Q: What does PET-OMat-S (machine-learned potential) give for Y$_4$Ru$_2$Ag (R-3m, rhombohedral)?
A: The elastic tensor component C$_{44}$ is 36.80 GPa, the isotropic Poisson ratio (VRH) is 0.352, the longitudinal sound velocity v$_l$ (polycrystalline) is 4.085 km s⁻¹, the transverse acoustic velocity v$_T$ in polycrystalline form is 1.952 km s⁻¹ and the Debye temperature (elastic) is 228.4 K.

Q: What does PET-OMat-S (machine-learned potential) give for NiAgBi$_2$ (P-3m1, trigonal)?
A: The elastic tensor component C$_{44}$ is 29.89 GPa, the isotropic Poisson ratio (VRH) is 0.334, the longitudinal sound velocity v$_l$ (polycrystalline) is 3.030 km s⁻¹, the transverse acoustic velocity v$_T$ in polycrystalline form is 1.513 km s⁻¹ and the Debye temperature (elastic) is 177.2 K.

Task: estimate the PET-OMat-S (machine-learned potential) result for Fe$_2$Co$_2$PtNi (P-3m1, trigonal).
Answer: elastic tensor component C$_{44}$ 49.79 GPa, isotropic Poisson ratio (VRH) 0.343, longitudinal sound velocity v$_l$ (polycrystalline) 4.991 km s⁻¹, transverse acoustic velocity v$_T$ in polycrystalline form 2.443 km s⁻¹ and Debye temperature (elastic) 355.2 K

Q: What does SevenNet-l3i5 (machine-learned potential) give for TiAu4 (I4/m)?
A: The elastic tensor component C$_{44}$ is 18.28 GPa, the isotropic Poisson ratio (VRH) is 0.439, the longitudinal sound velocity v$_l$ (polycrystalline) is 3.208 km s⁻¹, the transverse acoustic velocity v$_T$ in polycrystalline form is 1.061 km s⁻¹ and the Debye temperature (elastic) is 138.4 K.

Q: What does SevenNet-0 (machine-learned potential) give for HfCo$_2$B$_2$ (I4/mmm, tetragonal)?
A: The elastic tensor component C$_{44}$ is 84.23 GPa, the isotropic Poisson ratio (VRH) is 0.367, the longitudinal sound velocity v$_l$ (polycrystalline) is 5.999 km s⁻¹, the transverse acoustic velocity v$_T$ in polycrystalline form is 2.753 km s⁻¹ and the Debye temperature (elastic) is 425.9 K.

Task: estimate the MACE-MPA-0 (machine-learned potential) result for RhZn$_2$Al$_6$ (P-62m, hexagonal).
Answer: elastic tensor component C$_{44}$ 27.52 GPa, isotropic Poisson ratio (VRH) 0.344, longitudinal sound velocity v$_l$ (polycrystalline) 5.195 km s⁻¹, transverse acoustic velocity v$_T$ in polycrystalline form 2.530 km s⁻¹ and Debye temperature (elastic) 339.2 K

Task: estimate the SevenNet-l3i5 (machine-learned potential) result for Ga$_2$Al$_3$N$_4$P (I-4m2, tetragonal) (remark: doubtful: it relaxed to a cell whose proportions differ from the given one's by over 8%).
Answer: elastic tensor component C$_{44}$ 65.58 GPa, isotropic Poisson ratio (VRH) 0.317 and empirical Vickers hardness estimate 9.055 GPa

Q: What does PET-MAD-S 1.6 (machine-learned potential) give for ZrTi$_6$Sb$_6$ (P6/mmm, hexagonal)?
A: The elastic tensor component C$_{44}$ is 58.06 GPa, the isotropic Poisson ratio (VRH) is 0.233, the longitudinal sound velocity v$_l$ (polycrystalline) is 5.048 km s⁻¹, the transverse acoustic velocity v$_T$ in polycrystalline form is 2.977 km s⁻¹ and the Debye temperature (elastic) is 362.3 K.